Simulation summary

formula, system, theory, remark, DOS at the Fermi level in cation layer 1 [per eV per cation], DOS at the Fermi level in cation layer 2 [per eV per cation], DOS at the Fermi level in cation layer 3 [per eV per cation], DOS at the Fermi level in cation layer 4 [per eV per cation], DOS at the Fermi level in cation layer 5 [per eV per cation], DOS at the Fermi level in cation layer 6 [per eV per cation]
zero-bias MIM junction of FE Hf₀.₅Zr₀.₅O₂(111) (Pca2_1) with Ru(0001) on both sides, "6 cation planes thick, ordered alloy, hcp Ru strained to fit the film, abrupt single-domain model, polarization counted from cubic fluorite, with Ta in place of the metal of the electrode's first plane at its top interface, polarized away from the top interface, planes counted from the interface that the polarization points away from", r²SCAN+rVV10, not checked against measurements; an electrode reconstructed, 0.097, 0.0049, 0.00026, 0.00041, 0.0069, 0.14